B2GP-PLYP-D3(BJ)//ωB97X-D3(BJ) gives the gas-phase dissociative electron attachment e⁻ + TeMe(NEt2) → TeMe + NEt2⁻ (remark: not checked against measurements) a 0 K thermochemical limit for the reaction of 1.02 eV.

PBE0-D3(BJ)//ωB97X-D3(BJ) gives the gas-phase ion-pair formation e⁻ + ScCp2H → ScCpH⁺ + Cp⁻ + e⁻ (remark: not checked against measurements) a 0 K thermochemical limit for the reaction of 8.45 eV.